| Crystal | Symmetry | System | Functional | Remark | Result |
|---|---|---|---|---|---|
| Cr1 Pd6 Rh1 | P4/mmm | - | r2SCAN+rVV10 | doubtful | density of states within about 0.4 eV of the Fermi energy 1.338 states/eV per atom; maximum spin magnetic moment on a single atom 3.438 μ_B |
| In2 La2 Mg1 Zn1 | Immm | - | PET-MAD-S 1.6 (machine-learned potential) | without LO-TO splitting | highest-frequency Γ mode without LO–TO splitting 246 cm⁻¹ |
| Ce2PdIn8 | P4/mmm | - | PET-OMat-S (machine-learned potential) | - | volume 25.1 A^3/atom |
| Cd1 Pb2 Sn1 Te4 | Cmme | - | HSE06 hybrid DFT | - | density of states within about 0.4 eV of the Fermi energy 0.042 states/eV per atom |
| Al1 In3 Sr4 | Pmm2 | - | DFT-LDA | - | density of states within about 0.2 eV of the Fermi energy 0.639 states/eV per atom |
| VPdS2 | P-6m2 | - | r2SCAN meta-GGA | - | volume 15.9 A^3/atom |
| Hg3 Se4 Zn1 | Amm2 | (100) plane strained biaxially by +1.5% | Stillinger-Weber (force field) | - | strain-induced change in total energy 3.365 meV per atom; mean in-plane stress σ∥ (positive = tensile) 1.339 GPa |
| Ba4 Cr1 Cu1 F12 | C2/m | - | HSE12s | - | computed bandgap 3.85 eV |